NbTa₂O₆ (space group P-3m1, trigonal), (10-10)-oriented surface, 12.6 Å thin film; GGA-PBE; density of states within about 0.2 eV of the Fermi energy 0.293 states/eV per atom
Ni₂TlS₂ (space group I4/mmm, tetragonal), (100)-oriented surface, 5.6 Å thin film; r²SCAN; density of states within about 0.2 eV of the Fermi energy 0.829 states/eV per atom
Ru₂PtCoAl₂ (space group P4mm, tetragonal), (110)-oriented surface, 6.2 Å thin film; r²SCAN; density of states within about 0.2 eV of the Fermi energy 0.610 states/eV per atom; spin polarization P close to the Fermi level -0.59 %; max. atomic spin moment m_s 1.953 Bohr magnetons
MgLa₆In (space group Cm, monoclinic), (010)-oriented surface, 7.5 Å thin film; GGA-PBE; density of states within about 0.2 eV of the Fermi energy 1.577 states/eV per atom
Lu₂Pd₂In (space group P4/mbm, tetragonal), (100)-oriented surface, 11.3 Å thin film; SCAN (remark: doubtful); density of states within about 0.2 eV of the Fermi energy 0.504 states/eV per atom
Co, (110)-oriented film, thickness t ≈ 9 Å; GGA-PBEsol; density of states within about 0.2 eV of the Fermi energy 1.125 states/eV per atom; spin polarization P close to the Fermi level -72.46 %; max. atomic spin moment m_s 1.821 Bohr magnetons
YTaSe6 (space group Pm), sheet, 1 layer; LDA; density of states within about 0.2 eV of the Fermi energy 0.231 states/eV per atom
TiSb₂ (space group I4/mcm, tetragonal), (101)-oriented surface, 6.5 Å thin film; LDA; density of states within about 0.2 eV of the Fermi energy 0.749 states/eV per atom